Computed values

| Formula | Symmetry | Method | Result |
|---|---|---|---|
| Na2MoTe4O12 | C2/c | r²SCAN | occupation n_2p per O atom 5.0; centroid of the occupied O 2p PDOS (E_VBM = 0) -2.72 eV |
| orthorhombic Mg2In3Sn3 | Pmmm, no. 47 | r²SCAN | K0 47 GPa |
| Mg2Ag2Ga | C2/m | r²SCAN | resistivity–mean free path product along the worst axis 18.4 ×10⁻¹⁶ Ω m² |
| orthorhombic Mg8Pt2Ag | Imm2, no. 44 | r²SCAN | occupation n_5d per Pt atom 9.5; mean energy of the filled platinum 5d states measured from the Fermi level -3.34 eV; occupation n_4d per Ag atom 9.9; mean energy of the filled silver 4d states measured from the Fermi level -5.59 eV |